DFT results

Calculations on CaNiRh2Ga4 (space group R-3m) with r²SCAN yield a 4p orbital population per Ga atom (occupied states) of 2.2 and a normalized first moment of the occupied Ga 4p projected density of states about EF of -3.58 eV.

Calculations on C8H4N8Tl2 (space group C2/c) with r2SCAN+rVV10 shifted to the HSE06 gap yield a long-wavelength limit of the optical refractive index n∞ of 2.03, an optical permittivity ε_opt of 4.13, a refractive index n (λ = 589 nm) of 2.12, a Δn(λ → ∞) of 0.448, an optical birefringence at 589 nm of 0.546 and a Vd of 15.

With r²SCAN, we obtain for cubic Zn₄B₆O₁₂S (space group I4̄3m, cubic) an electron effective mass of 0.52 m₀.

With r²SCAN, we obtain for Ni2Pd3Pt (space group C2/m) a magnitude of the Ni spin magnetic moment with spin-orbit coupling of 1.05 Bohr magnetons, a magnitude of the Pd spin magnetic moment with spin-orbit coupling of 0.26 Bohr magnetons, a magnitude of the Pt spin magnetic moment with spin-orbit coupling of 0.39 Bohr magnetons and a total spin magnetization with SOC of 3.08 μB per formula unit.

Calculations on monoclinic TlCaMnBr₅ (space group C2/c, monoclinic) with r2SCAN+U+rVV10 yield an effective mass mn* for electrons 9° away from [101] of 0.91 m₀, an effective mass mn* for electrons 14° away from [101̄] of 1.5 m₀ and a me* along b of 4.1 m₀.

With r2SCAN+rVV10, we obtain for C7H6N6O2 (space group P-1) a 11 component of the elastic stiffness tensor in Voigt notation of 43.1 GPa, a 12 component of the elastic stiffness tensor in Voigt notation of 19.5 GPa, a 13 component of the elastic stiffness tensor in Voigt notation of 16.7 GPa, a 22 component of the elastic stiffness tensor in Voigt notation of 22.0 GPa, a 23 component of the elastic stiffness tensor in Voigt notation of 11.1 GPa and a 33 component of the elastic stiffness tensor in Voigt notation of 24.0 GPa.

With r2SCAN+U+rVV10, we obtain for monoclinic LiAgFeBr₅ (space group C2/c, monoclinic) a nearest-neighbour bond length d(Fe–Br) of 2.33 angstrom, a nearest-neighbour bond length d(Ag–Br) of 2.58 angstrom and a nearest-neighbour bond length d(Li–Br) of 2.59 angstrom.

With r²SCAN, we obtain for LaPd4Au2 (space group I4/mmm) a heat of formation of -0.56 eV/atom.

With r²SCAN, we obtain for orthorhombic La₃Sn₅ (space group Cmcm, orthorhombic) a density ρ of 7.13 g/cc.

Calculations on trigonal MgVTeO₆ (space group P3̄1c, trigonal) with r²SCAN yield a B0 of 128 GPa.

Calculations on RhCu4Zn5 (space group P4/mmm) with r²SCAN yield an average volume of rhodium atoms by Bader partitioning of 16.3 Å³, an average volume of copper atoms by Bader partitioning of 12.7 Å³ and an average volume of zinc atoms by Bader partitioning of 11.9 Å³.

Calculations on the 193Ir Mössbauer spectrum of cubic EuIrP (space group P2₁3, cubic) with r²SCAN yield an iridium isomer shift referenced to metallic iridium of 1.04 mm/s.

With r²SCAN, we obtain for tetragonal SrLa₂In₉ (space group P4/mmm, tetragonal) a 11 component of the elastic stiffness tensor in Voigt notation of 79.6 GPa, a 12 component of the elastic stiffness tensor in Voigt notation of 34.3 GPa, a 13 component of the elastic stiffness tensor in Voigt notation of 31.7 GPa, a 33 component of the elastic stiffness tensor in Voigt notation of 79.1 GPa, a 44 component of the elastic stiffness tensor in Voigt notation of 30.7 GPa and a 66 component of the elastic stiffness tensor in Voigt notation of 32.0 GPa.

Calculations on tetragonal CrRh₈ (space group I4/mmm, tetragonal) with r²SCAN yield a 11 component of the elastic stiffness tensor in Voigt notation of 479 GPa, a 12 component of the elastic stiffness tensor in Voigt notation of 98.4 GPa, a 13 component of the elastic stiffness tensor in Voigt notation of 178 GPa, a 33 component of the elastic stiffness tensor in Voigt notation of 395 GPa, a 44 component of the elastic stiffness tensor in Voigt notation of 190 GPa and a 66 component of the elastic stiffness tensor in Voigt notation of 113 GPa.

Calculations on orthorhombic Sc₄CS₃ (space group Cmmm, orthorhombic) with r²SCAN yield a calculated band-gap energy of 0.00 eV.

Calculations on monoclinic Cs₂HgSnI₄ (space group C2/m, monoclinic) with r2SCAN+rVV10 yield a 5p orbital population per Cs atom (occupied states) of 6.0, an occupied Cs 5p band centre relative to the VBM of -7.93 eV, a 5d orbital population per Hg atom (occupied states) of 10, an occupied Hg 5d band centre relative to the VBM of -5.28 eV, a 5s orbital population per Sn atom (occupied states) of 2.0 and an occupied Sn 5s band centre relative to the VBM of -5.30 eV.

Calculations on CsCe2CuS4 (space group Cmcm) with r2SCAN+rVV10 yield a 5p orbital population per Cs atom (occupied states) of 6.0, an occupied Cs 5p band centre relative to the VBM of -8.91 eV, a 5d orbital population per Ce atom (occupied states) of 1.8, a 4f orbital population per Ce atom (occupied states) of 1.2, an occupied Ce 4f band centre relative to the VBM of -0.29 eV and a 3d orbital population per Cu atom (occupied states) of 9.7.

With r2SCAN+rVV10, we obtain for orthorhombic Dy₅Bi₃ (space group Pnma, orthorhombic) a 5d orbital population per Dy atom (occupied states) of 2.2, a normalized first moment of the occupied Dy 5d projected density of states about EF of -1.87 eV, a 6s orbital population per Bi atom (occupied states) of 1.6, a normalized first moment of the occupied Bi 6s projected density of states about EF of -11.46 eV, a 6p orbital population per Bi atom (occupied states) of 3.7 and a normalized first moment of the occupied Bi 6p projected density of states about EF of -3.07 eV.

With r2SCAN+U, we obtain for triclinic Sr₄CoIr₃O₁₂ (space group P1̄, triclinic) an orbital-resolved DOS at EF for Sr 4d (eV⁻¹ per Sr atom) of 0.020, an orbital-resolved DOS at EF for Co 3d (eV⁻¹ per Co atom) of 0.11, an orbital-resolved DOS at EF for Ir 5d (eV⁻¹ per Ir atom) of 0.53 and an orbital-resolved DOS at EF for O 2p (eV⁻¹ per O atom) of 0.096.

Calculations on CsCr2SnO8 (space group C2/m) with r2SCAN+U yield a density of states at the Fermi level with spin-orbit coupling of 0.24 per eV per atom.

With r2SCAN+U+rVV10, we obtain for monoclinic MnVBr₄ (space group P2/m, monoclinic) an electron effective mass me* along the a direction of 3.4 m₀, a me* along b of 7.0 m₀ and a me* along c of 25 m₀.

Calculations on La4GeSeS2 (space group P2/m) with r2SCAN+rVV10 yield an imaginary part of the interband dielectric function at 0.5 eV of 12, an imaginary part of the interband dielectric function at 0.75 eV of 6.2, an imaginary part of the interband dielectric function at 1 eV of 3.6, an imaginary part of the interband dielectric function at 1.25 eV of 3.7, an imaginary part of the interband dielectric function at 1.5 eV of 5.6 and an imaginary part of the interband dielectric function at 2 eV of 6.4.

Calculations on orthorhombic Sc₃FeSi₃ (space group Pnma, orthorhombic) with r²SCAN yield an average Bader charge of Sc of 1.49 e, an average Bader charge of Fe of -0.38 e and an average Bader charge of Si of -1.36 e.

Calculations on tetragonal Sr₂Pd₄Zn₃In (space group P4̄m2, tetragonal) with r²SCAN yield a worst-axis ρ0λ of 22.4 ×10⁻¹⁶ Ω m².